DFT results

Crystal & Functional & Remark & εs \\
\hline
amorphous (HfO2)0.62(MgO)0.23(ZrO2)0.15 & r2SCAN meta-GGA & a learned potential made the glass & 18.9 \\
amorphous Al60Hf28Si12 oxynitride with 30% N & r2SCAN meta-GGA & a learned potential made the glass & 11.2 \\
amorphous (Al2O3)0.415(HfO2)0.519(Nb2O5)0.067 & r2SCAN meta-GGA & a learned potential made the glass & 13.3 \\
amorphous (SnO2)0.596(In2O3)0.17(SiO2)0.234 & r2SCAN meta-GGA & a learned potential made the glass & 12.5 \\
glassy Ta$_{0.57}$La$_{0.25}$Hf$_{0.18}$O$_{2.16}$ & r2SCAN meta-GGA & a learned potential made the glass & 19.1 \\
amorphous Hf0.58Si0.3Al0.12O0.91N0.69 & r2SCAN meta-GGA & a learned potential made the glass & 15.7 \\
amorphous SnO2–In2O3–Ga2O3 (74.2 mol% SnO2, 17 mol% In2O3, 8.8 mol% Ga2O3) & r2SCAN meta-GGA & a learned potential made the glass & 15.1 \\
amorphous (SiO2)0.573(Al2O3)0.17(MgO)0.257 & r2SCAN meta-GGA & a learned potential made the glass & 5.91 \\